Calculated properties

compound	space group	case	theory	remark	electron affinity [eV]
monoclinic Zr₂Sc₂O₇(1 1 0) slab	C2/m, #12	5.3 Å thick film	r²SCAN+rVV10	-	2.79
Y₂Ge₃N₄O₃	-	(100) slab, thickness t ≈ 8 Å (ordered-cell indices), P substitution at the outermost N sites	PBEsol	-	5.19
orthorhombic Y₂GeSb(0 0 1) slab	Cmcm, #63	4.1 Å thick film	HSE06	-	3.01
Zn2SeTe	Cm	(010) surface, 6.2 Å film	HISS	-	3.33
orthorhombic lithium aluminum selenide (LiAlSe₂)	Pna2₁, #33	(0 1 0) surface plane, 4.1 Å thick film	PBEsol	-	3.25
hexagonal lutetium oxyselenide (Lu₂O₂Se)	P6₃/mmc, #194	(112̄0) surface plane, 3.7 Å thick film	vdW-DF-cx	-	3.16
BaAg2HfSe4	I222	(010) surface, 11.4 Å film	TASK	-	3.37
orthorhombic ordered Cs₀.₂Rb₀.₈I(0 0 1) slab	Immm, #71	13.0 Å thick film	HSE06	-	1.50
monoclinic MnSc₂Mg₂S₆(1 1 0) slab	C2/m, #12	10.4 Å thick film	PBEsol	-	4.13
BiCuO₃	-	(001) slab, thickness t ≈ 13 Å (ordered-cell indices), Sb substitution at the outermost Bi sites	PBEsol	-	5.66
BaO4	C2/c	(100) surface, 4.9 Å film	vdW-DF-cx	-	4.33
orthorhombic CuLaS₂(1 0 0) slab	Pnma, #62	21.5 Å thick film	PBEsol	-	3.43
monoclinic VCoO₄(0 0 1) slab	C2/m, #12	5.9 Å thick film	HSE06	doubtful	6.10
trigonal Sn₂TeS₆	P3̄1m, #162	nanosheet, 4-layer	HSE06+D3	-	4.76
trigonal IrNaRb₂Cl₆(112̄0) slab	P3̄m1, #164	14.0 Å thick film	rVV10	-	3.56
trigonal SnPb₂S₂Te(112̄0) slab	P3̄m1, #164	8.5 Å thick film	PBEsol	-	3.61
cubic ruthenium diselenide(0 0 1) slab	-	12.0 Å thick film	AM05	-	4.22
α-neodymium metaborate(0 1 0) slab	-	8.0 Å thick film	PBEsol	-	5.89
orthorhombic Ag₂SiSeTe₂(0 1 0) slab	Cmc2₁, #36	11.1 Å thick film	r²SCAN+D4	-	4.13
Ag3AsS4	I-42m	(100) surface, 11.3 Å film	PBEsol	-	5.11
cubic cesium hexachlorocerate(IV) (Cs₂CeCl₆)	Fm3̄m, #225	(1 1 1) surface plane, 12.2 Å thick film	HSE06	-	4.44
HfGeO4	P21212	(010) surface, 10.0 Å film	sX-LDA	-	3.42
rhombohedral Ni₂ZrCaSb₂(112̄0) slab	R3m, #160	8.7 Å thick film	r2SCAN	-	3.52
tetragonal MgRbSb(1 0 0) slab	P4/nmm, #129	21.8 Å thick film	WC	-	2.54
In3GaSe3S	-	neutral Se vacancy (site 3 of 3) in a sheet, 32-atom cell	HISS	doubtful	4.23
orthorhombic In₂ScN₃(0 1 0) slab	Immm, #71	9.3 Å thick film	HSE06	-	2.93
monoclinic ordered In₀.₆Al₀.₄As₀.₂Sb₀.₈(1 0 0) slab	C2, #5	19.8 Å thick film	LDA	-	4.14
cadmium iodide (CdI₂)	-	point defect V_Cd⁰ in a sheet, 36-atom supercell	HISS	-	7.08
Cs2AgCuBr6	I4/mmm	(100) surface, 3.7 Å film	HISS+SOC	-	5.60
HgBiAs	-	(11-20) film, about 8 Å thick, with Cd for the outermost Hg	r2SCAN	-	3.74
K2HgTe2	C2/m	(110) surface, 14.6 Å film	HSE06	-	1.42
molybdenum dichloride dioxide (MoO₂Cl₂)	-	point defect H_O (site 2 of 2) in a sheet, 1 out of 8	r²SCAN+rVV10	-	5.84